rev-vdW-DF2 run on surface reaction IrH(PF3)4(ads) + H(ads) → Ir(PF3)4(ads) + H2(ads) on Si-terminated IrSi(011) (lattice parameters b < a < c) (remark: this method puts whole depositions too far uphill) finished: energy change of the surface reaction, each species adsorbed on its own = 0.17 eV
HISS run on O vacancy in amorphous In–Ga–O with a cation ratio In:Ga of 2:1, 180-atom model no. 2 (remark: a learned potential made the glass; not checked against measurements) finished: long-range migration barrier from the lowest-energy site, charge state +2 = 1.35 eV
HSE06 (partly with r2SCAN force constants) + T-matrix and Boltzmann transport run on wurtzite BeO, Si at the Be position, charge state 0, defect concentration 1×10²⁰ cm⁻³, orientational average (remark: the same calculation in r2SCAN missed its lab check) finished: lattice thermal conductivity at 300 K with a boundary scattering length of 20 nm = 40.8 W/m·K, lattice thermal conductivity at 300 K with a boundary scattering length of 100 nm = 77.9 W/m·K, lattice thermal conductivity at 300 K with a boundary scattering length of 1000 nm = 109 W/m·K
r2SCAN on HSE06 geometries run on c-Si, interstitial Nb, charge +1, spin 1, about C3v symmetry, nucleus: Si with 4 Si at 2.33 to 2.36 Å, 4.82 Å from the atom with the most spin, mean of 3 alike (remark: sensitive to the k-mesh; the isotropic part lacks core polarization) finished: isotropic hyperfine interaction with the ²⁹Si nucleus = -15.8 MHz, ²⁹Si anisotropic hyperfine parameter b (with A∥ = a + 2b) = -1.93 MHz